DFT results

Task: estimate the DFT-PBEsol result for aluminum on the silicon site in ordered Ge₀.₅Si₀.₅O₂ (#5) (1/6 substitution).
Answer: lattice constant a 9.017 Å, lattice constant b 5.096 Å, lattice constant c 8.466 Å, mean distance from the doped site to its 4 nearest neighbours 1.739 Å and change in volume per atom 2.762 %

Task: estimate the DFT (LDA) result for a two-dimensional (2D) nanosheet of ordered HfTe₁.₅S₁.₅ (#6) (2-layer-thick film).
Answer: density of states within about 0.2 eV of the Fermi level 0.195 states/eV per atom